{"compound": "LaCu2BiO2Se2", "space_group": "P4mm", "system": "point defect In(Bi), on 1 of 4 sublattice sites", "method": "HSE06", "theoretical largest spacing between adjacent energy levels near the Fermi level [eV]": 1.029, "theoretical HOMO-LUMO energy gap ΔEHL [eV]": 1.029}
{"compound": "MgZn6Se7", "space_group": "R3m", "method": "GGA-PBEsol", "theoretical largest spacing between adjacent energy levels near the Fermi level [eV]": 1.305, "theoretical HOMO-LUMO energy gap ΔEHL [eV]": 1.305}